formula	symmetry	system	theory	remark	result
NbSe2F	Amm2	-	HSE	-	theoretical minimum direct band gap 0.194 eV
WMoTe4	Pm, monoclinic	(001) in-plane biaxial strain of +3%, no out-of-plane cell relaxation	PBE+D3(BJ)	-	average DOS within approximately ±0.4 eV of the Fermi level 0.372 states/eV per atom; average in-plane stress (tensile positive) 5.114 GPa
Nb4TiN5	I4/mmm, tetragonal	biaxial ε_∥ = +0.5%, (100) plane	r²SCAN	-	average DOS within approximately ±0.2 eV of the Fermi level 0.424 states/eV per atom; energy relative to the unstrained structure 0.876 meV/atom; average in-plane stress (tensile positive) 2.602 GPa
Hg5S2Se2Te	I-4m2, tetragonal	-	Stillinger-Weber (force field)	-	cell volume per atom 27.9 Å3/atom
Al4P3As	Amm2, orthorhombic	biaxial ε_∥ = -1%, (001) plane	GW (G0W0 from PBE)	-	theoretical minimum direct band gap 2.178 eV
GaAlP2	P-4m2	on the lattice of GaAlAs2	GGA-PBE	doubtful	ε_s 13.5
Zr4CAs4	I4/mmm, tetragonal	(001) in-plane biaxial strain of -3.6%, no out-of-plane cell relaxation	PET-OMat-S (machine-learned potential)	without LO-TO splitting	maximum zone-center phonon frequency (no LO-TO splitting) 383 cm^-1
HfV2O6	C222, orthorhombic	in the ferromagnetic phase	DFT-LDA	doubtful: it includes the strain energy of another functional's geometry	formation energy from the elements -2.77 eV/atom
AgAuPd2In8	P422, tetragonal	-	PET-OMat-S (machine-learned potential)	-	K_0 58 GPa
Ge3Si3N8	R3, rhombohedral	biaxial ε_∥ = -1.2%, (0001) plane	GGA-PBEsol	-	out-of-plane strain ε_⊥ for the (0001) orientation 0.635 %
Li2SeO4	Cmcm	-	GGA-PBEsol	-	harmonic average of the effective mass of holes over crystal directions 2.304 m0; G_H 25.52 GPa; Young's modulus E in the Hill approximation 66.20 GPa; ν_VRH 0.297; polycrystalline P-wave velocity 5.079 km s⁻¹
HgBa2CuO4	P4/mmm	-	GGA-PBEsol	-	formation energy from the elements -1.66 eV/atom